Calculated properties

| compound | symmetry | method | result |
|---|---|---|---|
| Zr4VN | C2/c | DFT-r2SCAN | highest magnetic moment on any atom 1.13 μ_B; saturation magnetic polarisation J_s 0.00 T; absolute value of the spin polarization at E_F 0.00 %; FM stabilisation energy against the most favourable competing order -35 meV per magnetic atom |
| Al6Be8Mg3Ge2N16 | P-3m1 | DFT-r2SCAN | lowest hole effective mass in any crystal direction 1.29 m₀; DOS effective mass m_d* for holes 4.84 m₀; splitting between the top two valence bands at the VBM 0.00 eV; smallest separation ΔE_min to the next band for near-edge hole states 0.00 eV; magnitude of the exchange splitting of the valence band edge 0.00 eV |